Q: What does r²SCAN+rVV10 give for the band of the O-H stretch of OH bonded to Hf (the highest in wavenumber of 3 such; one mode per cell) at the reacting site after the step O-HfCl(OH)2* + H2O → O-Hf(OH)3* + HCl (earlier: HfCl4 binds at O-H and loses Cl as HCl, then H2O replaces the grafted group's Cl with OH, releasing HCl (twice)) on α-cristobalite SiO2(101) surface with 4.9 single silanol groups per nm² (1.6 nm² cell) (remark: the product may have lower forms)?
A: The d_avg of the bonds involved in the stretching mode is 0.954 Å and the Cartesian force constant of the bonded pair projected onto the bond axis is 53.3 eV/Å².

Task: estimate the r²SCAN+rVV10 result for the band of the Si-O stretch of OH bonded to Ga and Si (one mode per cell) at the reacting site after the step O-SiH2(NHtBu)* + H2O → O-SiH2(OH)* + tBuNH2 (earlier: SiH2(NHtBu)2 binds at O-H and loses NHtBu as tBuNH2) on amorphous InGaZnO4 slab bearing 6.9 OH per square nanometer of surface (1.2 nm² cell) (remark: one small patch, and a learned potential made the glass; the product may have lower forms).
Answer: d_avg of the bonds involved in the stretching mode 1.671 Å and Cartesian force constant of the bonded pair projected onto the bond axis 20.9 eV/Å²

Task: estimate the rev-vdW-DF2 result for the band of the antisymmetric N-H stretch of NH2 bonded to Hf (the higher in wavenumber of 2 such; one mode per cell) at the reacting site before the step N-HfCl(NH2)2* + NH3 → N-Hf(NH2)3* + HCl (earlier: HfCl4 binds at N-H and loses Cl as HCl, then NH3 replaces the grafted group's Cl with NH2, releasing HCl (twice)) on β-Si3N4(0001) with 6.0 NH2 and 6.0 NH per nm² (1.5 nm² cell).
Answer: d_avg of the bonds involved in the stretching mode 1.022 Å

Q: What does r²SCAN+rVV10 give for the band of the antisymmetric Ge-H stretch of GeH3 bonded to Si (4 modes per cell) at the reacting site after the step Ge2H6(g) → GeH3* + GeH3* (at an adatom and the nearest rest atom (bare Si and bare Si)) on clean Si(111) 2×2 adatom reconstruction (1.5 nm² cell) (remark: the product may have lower forms)?
A: The d_avg of the bonds involved in the stretching mode is 1.530 Å and the Cartesian force constant of the bonded pair projected onto the bond axis is 15.6 eV/Å².